Task: estimate the PET-OMat-S (machine-learned potential) result for alpha-quartz SiO2 (space group P3121).
Answer: E − E_rutile -185.7 meV atom⁻¹

Task: estimate the PET-OMAD-S (machine-learned potential) result for anatase-type SnO2 (space group I41/amd).
Answer: E − E_rutile 76.81 meV atom⁻¹

Task: estimate the r2SCAN meta-GGA result for fluorite-type GeO2 (remark: doubtful: it includes the strain energy of another functional's geometry).
Answer: E − E_rutile 774.2 meV atom⁻¹